DFT results

| Crystal | Space group | Functional | Remark | Energy relative to the composition-weighted average of Ta2Au and Ta2Ag in their C2/m forms [meV atom⁻¹] |
|---|---|---|---|---|
| triclinic AuAg3Ta8 | P1 | HSE | doubtful: it includes the strain energy of another functional's geometry | -0.368 |
| triclinic AuAgTa4 | P1 | EAM (force field) | doubtful: it relaxed to a cell whose proportions differ from the given one's by over 8% | -5.886 |